Calculated properties

At the DFT (PBEsol) level, V5Sn in Cmmm shows an electron-phonon resistivity at 300 K of 67 μΩ-cm.
At the DFT (PBEsol) level, HfLi in P4/nmm shows an electron-phonon resistivity at 300 K of 30 μΩ-cm.
At the DFT (r2SCAN) level, PdGaO2 in P63/mmc shows an electron-phonon resistivity at 300 K of 6 μΩ-cm.
At the DFT (r2SCAN) level, Ti2AlC MAX phase shows an electron-phonon resistivity at 300 K of 11 μΩ-cm. Experimentally, Ti2AlC (P63/mmc) has a resistivity of 23 μΩ cm (300 K).
At the DFT (PBEsol) level, Zr3C in R-3c shows an electron-phonon resistivity at 300 K of 78 μΩ-cm.
According to DFT (PBEsol), Mg2In in Pmmn has an electron-phonon resistivity at 300 K of 9 μΩ-cm.
At the DFT (PBEsol) level, AuPt in Pmmn shows an electron-phonon resistivity at 300 K of 9 μΩ-cm. When Au0.5Pt0.5 (alloy) is measured, the resistivity is 43.5 μΩ cm (quenched single-phase solid solution, approximate maximum near 50% Au).
At the DFT (PBEsol) level, TaWMo2P4 in Pmm2 shows an electron-phonon resistivity at 300 K of 19 μΩ-cm.